DFT results

| compound | space group | functional | shear modulus [GPa] | Young's modulus [GPa] | Poisson ratio | density [g/cm³] | hydrostatic bulk modulus [GPa] | universal anisotropy index |
|---|---|---|---|---|---|---|---|---|
| Ca-Rh-In compound Ca2Rh3In | R-3m | r2SCAN meta-GGA | 43.8 | 116 | 0.32 | 7.29 | 110 | 0.50 |